First-principles data

We ran HSE06 on r²SCAN+rVV10 geometries on polar orthorhombic (Pca21) ZrO2 with Ca on 3.12% of the cation sites and compensating vacancies on 1.56% of the O sites ((111) film at +3% biaxial strain, one quasi-random Zr31CaO63 cell, uniform polarization reversal with the polar and spacer layers swapping roles) (remark: not checked against measurements) and found that its ferroelectric switching barrier is 12.9 meV per formula unit.
We ran r²SCAN+rVV10 on wurtzite GaN with Gd on 16.7% of the cation sites ((0001) film at 0% biaxial strain, one quasi-random Ga40Gd8N48 cell, lowest unconstrained path found for polarization reversal in 48 formula units) (remark: not checked against measurements) and found that its ferroelectric switching barrier is 93.7 meV per formula unit.
When Ti-substituted Pca2₁ Hf0.5Zr0.5O2, 6.25% of cation sites ((001) epitaxial film, biaxial strain of -3%, alloy modelled by one Hf15Zr15Ti2O64 SQS, spatially uniform switching where the spacer layers turn polar and the polar layers turn into spacers) is calculated with r2SCAN (remark: not checked against measurements), the ferroelectric switching barrier is 72.1 meV per formula unit, the total energy change on polarization reversal with the dopant configuration frozen is 0.2 meV per formula unit and the Ps along c (ΔP/2) is 63.4 μC/cm².
We ran LDA on polar orthorhombic (Pca21) HfO2 with Nb on 12.5% of the cation sites and N on 6.25% of the anion sites (stress-free, one quasi-random Hf28Nb4O60N4 cell, uniform polarization reversal through the tetragonal structure) (remark: not checked against measurements; the tetragonal structure is distorted) and found that its ferroelectric switching barrier is 79.3 meV per formula unit, its total energy change on polarization reversal with the dopant configuration frozen is 3.2 meV per formula unit and its Ps along c (ΔP/2) is 57.8 μC/cm².
When vacancy-compensated Sc-doped Pca2₁ HfO2, Sc on 12.5% of cation sites and vacancies on 3.12% of O sites (mechanically free, single SQS configuration Hf28Sc4O62, uniform polarization flip, spacer layers turn polar and polar layers turn into spacers) is calculated with PBEsol (remark: not checked against measurements), the ferroelectric switching barrier is 58.9 meV per formula unit, the total energy change on polarization reversal with the dopant configuration frozen is 28.7 meV per formula unit and the Ps along c (ΔP/2) is 45.4 μC/cm².
We ran r²SCAN+rVV10 on Y/F co-substituted polar orthorhombic ZrO2, Y at 3.12% of the cation sublattice and F at 1.56% of the anion sublattice (mechanically free, single SQS configuration Zr31YO63F, uniform polarization flip, spacer layers turn polar and polar layers turn into spacers) (remark: not checked against measurements) and found that its ferroelectric switching barrier is 48.4 meV per formula unit, its total energy change on polarization reversal with the dopant configuration frozen is 15.9 meV per formula unit and its Ps along c (ΔP/2) is 52.2 μC/cm².
We ran r2SCAN on wurtzite Al0.75Sc0.25N with 4.17% La on the cation sublattice (zero pressure, single Al34Sc12La2N48 SQS realization, lowest switching path found with all atoms free to move independently, 48 f.u.) (remark: not checked against measurements) and found that its ferroelectric switching barrier is 66.2 meV per formula unit.
When B4 Zn0.67Mg0.33O with 2.08 uncompensated O vacancies per 100 O sites (fully relaxed, one Zn32Mg16O47 SQS, uniform switching through the layered hexagonal (P6_3/mmc) structure) is calculated with LDA (remark: not checked against measurements), the ferroelectric switching barrier is 58.0 meV per formula unit, the total energy change on polarization reversal with the dopant configuration frozen is 0.2 meV per formula unit and the Ps along c (ΔP/2) is 85.4 μC/cm².
When polar o-ZrO2 co-doped on the cation sublattice with Y (6.25%) and Ta (6.25%) (mechanically free, single SQS configuration Zr28Y2Ta2O64, uniform polarization flip, spacer layers turn polar and polar layers turn into spacers) is calculated with r2SCAN (remark: not checked against measurements; another path to the same state is lower), the ferroelectric switching barrier is 66.0 meV per formula unit.
We ran r2SCAN on wurtzite Al0.67Sc0.33N with 16.7% B on the cation sublattice ((0001) film, 0% biaxial strain, one Al24Sc16B8N48 SQS, lowest-barrier unconstrained switching path found, 48 f.u.) (remark: not checked against measurements) and found that its ferroelectric switching barrier is 59.9 meV per formula unit.
When wurtzite AlN co-doped with Ca (12.5% of cation sites) and Ti (12.5% of cation sites) (zero pressure, single Al36Ca6Ti6N48 SQS realization, lowest switching path found with all atoms free to move independently, 48 f.u.) is calculated with PBEsol (remark: not checked against measurements), the ferroelectric switching barrier is 56.3 meV per formula unit.
We ran r²SCAN+rVV10 on wurtzite AlN with 8.33% Gd on the cation sublattice ((0001) film, -1% biaxial strain, one Al44Gd4N48 SQS, lowest-barrier unconstrained switching path found, 48 f.u.) (remark: not checked against measurements) and found that its ferroelectric switching barrier is 72.0 meV per formula unit.
When polar orthorhombic (Pca21) ZrO2 with Ca on 3.12% of the cation sites and compensating vacancies on 1.56% of the O sites (stress-free, one quasi-random Zr31CaO63 cell, uniform polarization reversal with oxygen crossing the cation planes, through Pbcm) is calculated with LDA (remark: not checked against measurements), the ferroelectric switching barrier is 133.3 meV per formula unit, the total energy change on polarization reversal with the dopant configuration frozen is -0.1 meV per formula unit and the Ps along c (ΔP/2) is 65.4 μC/cm².
We ran HSE06 on r²SCAN+rVV10 geometries on polar orthorhombic (Pca2_1) Hf0.5Zr0.5O2, Y on 6.25% of cation sites, compensating O vacancies on 1.56% of O sites, uncompensated O vacancies on 3.12% of O sites (zero pressure, single Hf15Zr15Y2O61 SQS realization, lowest switching path found with all atoms free to move independently, 32 f.u.) (remark: not checked against measurements; the saddle is unconfirmed; its saddle is one of uniform reversal; a path that begins at a vacancy wasn't tried) and found that its ferroelectric switching barrier is 37.5 meV per formula unit.
We ran r2SCAN on the polar o-phase of HfO2 (Pca2₁) (coherent (nucleation-free) switching with polar-spacer role reversal, (111) film, 0% biaxial strain) (remark: not checked against measurements; another path to the same state is lower) and found that its ferroelectric switching barrier is 68.4 meV per formula unit.
We ran LDA on vacancy-compensated Ga-doped Pca2₁ Hf0.5Zr0.5O2, Ga on 6.25% of cation sites and vacancies on 1.56% of O sites ((111) film, +1% biaxial strain, one Hf15Zr15Ga2O63 SQS, lowest-barrier unconstrained switching path found, 32 f.u.) (remark: not checked against measurements) and found that its ferroelectric switching barrier is 31.9 meV per formula unit.
We ran r2SCAN on vacancy-compensated Sr-doped Pca2₁ ZrO2, Sr on 3.12% of cation sites and vacancies on 1.56% of O sites ((111) film, -3% biaxial strain, one Zr31SrO63 SQS, lowest-barrier unconstrained switching path found, 32 f.u.) (remark: not checked against measurements; the path passes a structure below both polar states) and found that its ferroelectric switching barrier is 19.4 meV per formula unit.
We ran r2SCAN on wurtzite AlN with Zn on 12.5% of the cation sites and Hf on 12.5% of the cation sites (stress-free, one quasi-random Al36Zn6Hf6N48 cell, uniform polarization reversal through the layered hexagonal structure) (remark: not checked against measurements) and found that its ferroelectric switching barrier is 175.6 meV per formula unit, its total energy change on polarization reversal with the dopant configuration frozen is -7.7 meV per formula unit and its Ps along c (ΔP/2) is 121.7 μC/cm².
When polar orthorhombic (Pca21) Hf0.5Zr0.5O2 with Ge on 6.25% of the cation sites ((111) film at 0% biaxial strain, one quasi-random Hf15Zr15Ge2O64 cell, uniform polarization reversal with oxygen crossing the cation planes, through Pbcm) is calculated with LDA (remark: not checked against measurements), the ferroelectric switching barrier is 156.3 meV per formula unit, the total energy change on polarization reversal with the dopant configuration frozen is 1.1 meV per formula unit and the Ps along c (ΔP/2) is 75.1 μC/cm².
We ran r²SCAN+rVV10 on vacancy-compensated Gd-doped Pca2₁ ZrO2, Gd on 6.25% of cation sites and vacancies on 1.56% of O sites ((001) epitaxial film, biaxial strain of -1%, alloy modelled by one Zr30Gd2O63 SQS, spatially uniform switching where the spacer layers turn polar and the polar layers turn into spacers) (remark: not checked against measurements) and found that its ferroelectric switching barrier is 23.8 meV per formula unit, its total energy change on polarization reversal with the dopant configuration frozen is 10.1 meV per formula unit and its Ps along c (ΔP/2) is 50.2 μC/cm².
When polar orthorhombic (Pca21) Hf0.5Zr0.5O2 with Cd on 3.12% of the cation sites and compensating vacancies on 1.56% of the O sites (stress-free, one quasi-random Zr16Hf15CdO63 cell, lowest unconstrained path found for polarization reversal in 32 formula units) is calculated with r²SCAN+rVV10 (remark: not checked against measurements), the ferroelectric switching barrier is 45.8 meV per formula unit.
We ran HSE06 on r²SCAN+rVV10 geometries on polar orthorhombic (Pca21) HfO2 with Gd on 6.25% of the cation sites, Sc on 6.25% of the cation sites and compensating vacancies on 3.12% of the O sites (stress-free, one quasi-random Hf28Gd2Sc2O62 cell, uniform polarization reversal with oxygen crossing the cation planes, through Pbcm) (remark: not checked against measurements) and found that its ferroelectric switching barrier is 186.9 meV per formula unit.
We ran PBEsol on Hf-substituted wurtzite GaN (cation-site fraction 12.5%) with compensating cation vacancies (cation-site fraction 4.17%) (zero pressure, single Ga40Hf6N48 SQS realization, lowest switching path found with all atoms free to move independently, 48 f.u.) (remark: not checked against measurements) and found that its ferroelectric switching barrier is 82.3 meV per formula unit.
We ran PBEsol on La–Gd co-doped polar o-phase HfO2 (Pca2_1) with La on 6.25% and Gd on 6.25% of cation sites, compensated by vacancies on 3.12% of O sites (0 GPa, one Hf28La2Gd2O62 quasirandom supercell, spatially uniform +P to −P switching, tetragonal pathway) (remark: not checked against measurements; includes an atom's hop to another site) and found that its ferroelectric switching barrier is 25.1 meV per formula unit, its total energy change on polarization reversal with the dopant configuration frozen is 4.0 meV per formula unit and its Ps along c (ΔP/2) is 36.9 μC/cm².